Calculated properties

According to r²SCAN+rVV10, Cu4NaSe4 (space group P4/mmm) has a calculated bandgap energy of 0.0 eV.
At the PBE level, NaB2F7 (space group C2) shows a calculated bandgap energy of 8.0 eV.
At the r2SCAN level, CoIBr (space group I212121) shows an E_form of -0.5 eV atom⁻¹.
At the PBE level, Co4PrB4 (space group P42/n) shows an E_form of -0.4 eV atom⁻¹.
At the r2SCAN level, ZnIBr (space group I-42d) shows a calculated density of 2.32 g/cm^3, a ΔE vs. competing phases of 18 meV/atom and an energy of cohesion of 2.21 eV atom⁻¹.
At the r²SCAN+U level, MgMn2O4 (magnesium manganite) (space group Imma) shows an E_form of -2.3 eV atom⁻¹.
At the r2SCAN level, Li11Pd2Pt3 (space group Pm-3m) shows a calculated density of 6.69 g/cm^3, a ΔE vs. competing phases of 45 meV/atom, an energy of cohesion of 3.06 eV atom⁻¹ and a total DOS at the Fermi energy of 0.27 per eV per atom.
At the r2SCAN level, an AuAgZr6(100) slab (space group Pm-3) shows a surface energy per unit area of 1.8 J/m².
According to r2SCAN, YAsOSe2 (space group P2/c) has an E_form of -1.8 eV atom⁻¹.
According to r2SCAN, KLaTc2O6 (space group Pmma) has a calculated density of 6.29 g/cm^3 and an energy of cohesion of 5.75 eV atom⁻¹.
According to r²SCAN+rVV10, CrLaLi3N3 (space group R-3) has a mean atomic volume of 11 Å³/atom.
According to DD-r²SCANH with spin-orbit coupling, AcF3 (space group P63/mmc) has a lowest direct band-to-band transition energy minus band gap in DD-r2SCANH of 0.00 eV.
According to HSE06, LiBF4 (lithium tetrafluoroborate) (space group I41/amd) has a calculated smallest direct gap of 11.58 eV.
According to PBE, CeOsSi2 (space group Cmcm) has an E_form of -0.6 eV atom⁻¹.
According to r2SCAN, MnFe4Ir8 (space group Cm) has a total magnetic moment per atom of 0.2 μ_B/atom.
According to r²SCAN+rVV10, PdCs2F4 (space group I4/mmm) has a calculated density of 4.48 g/cm^3 and an energy of cohesion of 3.76 eV atom⁻¹.
At the HSE06 level, Cd2OS (space group Pmc21) shows a calculated bandgap energy of 1.3 eV.
At the PBEsol, harmonic level, zircon-type tantalum borate shows a lowest zone-centre optic phonon wavenumber calculated with PBEsol (negative when imaginary) of 151 cm-1, a highest Γ-point phonon frequency without LO-TO splitting (PBEsol) of 985 cm-1, a min ω_ph(q) over cell-doubling q (PBEsol, < 0 if imaginary) of 98 cm-1, a PBEsol minimum phonon frequency ω_min (negative if imaginary, otherwise set to 0) of 0 cm-1, an ω_max (PBEsol phonons) of 1150 cm-1 and an average phonon frequency (PBEsol) of 535 cm-1.
At the r2SCAN level, InTi2B (space group P63/mmc) shows a calculated density of 5.67 g/cm^3, a ΔE vs. competing phases of 123 meV/atom, an energy of cohesion of 4.94 eV atom⁻¹ and a total DOS at the Fermi energy of 0.58 per eV per atom.
At the r2SCAN level, IrRu4Mg2Si3 (space group R3m) shows a B_0 of 227 GPa.
At the r2SCAN level, Mg2BaN2 (space group P-3m1) shows a calculated density of 4.52 g/cm^3, a ΔE vs. competing phases of 71 meV/atom and an energy of cohesion of 3.75 eV atom⁻¹.
According to r²SCAN+rVV10, Ba3Cs2S4 (space group C2/m) has a calculated density of 3.72 g/cm^3, a ΔE vs. competing phases of 107 meV/atom and an energy of cohesion of 4.23 eV atom⁻¹.
According to r2SCAN, InAuLa2 (space group Fm-3m) has a calculated density of 8.35 g/cm^3, an energy of cohesion of 4.09 eV atom⁻¹ and a total DOS at the Fermi energy of 0.647 per eV per atom.
At the r²SCAN+rVV10 level, FeTlBr3 (space group Pnma) shows an E_form of -0.8 eV atom⁻¹.
At the HSE06 level, Li2RaZnAs2 (space group P3m1) shows a calculated smallest direct gap of 0.74 eV.
According to PBE, NaBrO4 (space group Cmcm) has a mean atomic volume of 16 Å³/atom.
According to r2SCAN, Ru2BaO5F2 (space group C2) has a max. AM spin splitting of 0.32 eV, an average altermagnetic (AM) splitting of opposite-spin bands of 0.080 eV and an energy of the lowest non-altermagnetic order relative to the lowest altermagnetic order of -0.2 meV per magnetic atom.
At the r²SCAN+rVV10 level, CsNO2 (cesium nitrite) (space group Cm) shows a modulus of elasticity in shear of 3 GPa and a tensile modulus of 8 GPa.
According to r²SCAN+rVV10, SnBa3I2 (space group C2/m) has a calculated density of 4.74 g/cm^3, a ΔE vs. competing phases of -10 meV/atom and an energy of cohesion of 3.63 eV atom⁻¹.
At the r²SCAN+U level, Co3Rb4O8 (space group P-4) shows a mean atomic volume of 17 Å³/atom.
At the PBE level, ScNiAl2 (space group Cmcm) shows a mean atomic volume of 16 Å³/atom.
At the r²SCAN+rVV10 level, KF3 (space group R-3m) shows a B_0 of 34 GPa.